formula	space group	theory	remark	magnetic moment [μB per atom]
LiGdCuTe4	P4/nmm	r2SCAN+rVV10	the magnetic order is undecided	0.00
MgH2	Pbca	r2SCAN+rVV10	-	0.00
Ca$_2$HgSe$_3$	Cc	r2SCAN+rVV10	-	0.00
Cu$_{16}$Cd$_8$Sn$_7$GeTe$_{32}$	I$\bar{4}$2m	r2SCAN+rVV10	-	0.00